{"formula": "polar orthorhombic (space group No. 29) HfO2 co-substituted with Gd (3.12% of cation sites) and Sc (3.12% of cation sites) plus compensating O-site vacancies (1.56% of O sites)", "case": "at zero stress, one Hf30GdScO63 SQS realization, spatially uniform switching, roles of polar and spacer layers exchanged", "xc": "r²SCAN+rVV10", "remark": "not checked against measurements; another path to the same state is lower", "ferroelectric switching barrier [meV per formula unit]": 99.4}
{"formula": "neutral Si–O bond hydrolysis in Si(OH)3–OSiH3 (SiO2 cluster model) in water", "case": "2 additional explicit water molecules, pure water, associative mechanism", "xc": "ωB97M-V/SMD//B3LYP-D4", "remark": "this method missed its lab check", "reactant complex (RC) electronic energy relative to infinitely separated reactants [kJ/mol]": -45.0, "electronic energy of TS1 (Si–O bond formation) relative to the isolated reactants [kJ/mol]": -8.7, "electronic energy ΔE of the addition intermediate referenced to the free reactants [kJ/mol]": -11.2, "Eel(TS2, Si–O breaking and 3 H transfers) − Eel(separated reactants) [kJ/mol]": 30.0, "electronic energy of the product complex relative to the isolated reactants [kJ/mol]": -32.8}
{"formula": "gas-phase dissociative electron attachment e⁻ + TiCpMe → TiCp + CH3⁻", "xc": "CCSD(T)//ωB97X-D3(BJ)", "remark": "not checked against measurements; a ground state's spin is unsure", "thermodynamic threshold energy at 0 K [eV]": 3.00}
{"formula": "GdScO3 crystallized in a perovskite lattice", "case": "(001)-oriented film under 0% biaxial strain, Pnma phase, pseudocubic axes with a ≤ b", "xc": "r²SCAN+rVV10", "remark": "not checked against measurements; functionals give different space groups", "a [angstrom]": 3.949, "b-axis length [angstrom]": 3.949, "cell parameter along the c axis [angstrom]": 3.953, "cell volume divided by the number of formula units [Å³]": 61.57, "average bond angle at the anions bridging octahedra [degrees]": 141.2, "largest absolute difference between a cell angle and 90° [degrees]": 2.9}
{"formula": "CuAu-I ordered InGaAs2", "sg": "P-4m2", "case": "interstitial H, In and Ga in alternate (001) planes (the real alloy is mostly random), charge +1, atom: Ga with 3 As at 2.41 to 2.43 Å, 2.0 Å from the defect", "xc": "HSE06 ΔSCF on r²SCAN geometries", "remark": "such values missed their lab check, which had only other elements; one k-point can split like atoms by about 0.3 eV", "ΔBE(Ga 2p) vs. defect-free bulk [eV]": 0.75}
{"formula": "rutile polymorph of TiO2", "case": "(101) film, 50% of the mismatch with RuO2 accommodated elastically, space group P21/c", "xc": "r²SCAN+rVV10", "remark": "not checked against measurements", "proportion of the valence band edge derived from oxygen states": 0.97, "relative contribution of Ti orbitals to the CB edge": 0.96}
{"formula": "the reaction SiCl2I* → SiCl2* + I* on Si-terminated TaSi2(10-12)", "xc": "r²SCAN+rVV10//rev-vdW-DF2", "remark": "the same calculation in rev-vdW-DF2 missed its lab check", "activation energy (Ea) relative to the adsorbed reactant state [eV]": 0.08}
{"formula": "Rh(111) with adsorbed cyclo-CH2CH2CH2CH2CH", "xc": "optB88-vdW//rev-vdW-DF2", "remark": "the same calculation in rev-vdW-DF2 missed its lab check; some starts fell apart, so it may be short-lived", "formation energy ΔEf with respect to gaseous CH4 and H2 [eV]": 3.30}
{"formula": "polar Pca2₁ ZrO2 containing Zn on 6.25% of cation sites together with compensating O-site vacancies on 3.12% of O sites", "case": "fully relaxed (zero stress), one Zr30Zn2O62 SQS realization, single ferroelectric domain, Voigt axes 1 ∥ long lattice vector and 3 ∥ P counted from fluorite", "xc": "r²SCAN+rVV10", "remark": "not checked against measurements", "33 component of the piezoelectric strain tensor d [pm/V]": -1.4, "31 component of the piezoelectric strain tensor d [pm/V]": -0.4, "32 component of the piezoelectric strain tensor d [pm/V]": -3.5, "15 component of the piezoelectric strain tensor d [pm/V]": 0.2, "24 component of the piezoelectric strain tensor d [pm/V]": 12.9, "d33,f (clamped film, along c) [pm/V]": -2.66}
{"formula": "ZrCl adsorbed on Si-terminated ZrSi2(021) (axes c < a < b)", "xc": "RPBE//rev-vdW-DF2", "remark": "the same calculation in rev-vdW-DF2 missed its lab check", "E_form (ref. Zr(s), HCl(g), H2(g)) [eV]": -2.56}
{"formula": "transition state of the gas-phase reaction Hf(CH3O)(MeCp)2(CH3) + cyclo[NHSiH2NHSiH2] → Hf(NHSiH2NHSiH2CH3)(CH3O)(MeCp)2", "case": "singlet path; second reactant: a molecular model of a silazane ring of two Si; surface modeled: silicon nitride", "xc": "ωB97X-D3(BJ)", "imaginary frequency ν‡ (absolute value) [cm-1]": 169, "r_Hf–Si (extra reactant–reactant bond) [angstrom]": 3.25, "Mayer bond order of the additional Hf–Si bond between the two reactants": 0.14, "net charge of the first reactant fragment from Hirshfeld population analysis [e]": 0.11}
{"formula": "the reaction W(CH3)Cl5* + H* → WCl5* + CH4* on W(110)", "xc": "harmonic transition-state theory on rev-vdW-DF2", "remark": "this method missed its lab check on barriers; the path may rise further; the barrier may be far too high, as the path may not begin at the reactant's lowest pose; only an estimate, as no saddle converged", "log10 of the site-normalized forward rate constant in s⁻¹ at unit coverages, 200 °C": 8.9, "log10 of the site-normalized forward rate constant in s⁻¹ at unit coverages, 300 °C": 9.7, "log10 of the site-normalized forward rate constant in s⁻¹ at unit coverages, 400 °C": 10.2, "log10 of the reverse rate coefficient in s⁻¹ per surface site at 300 °C, for unit coverages of the reacting species": -14.0}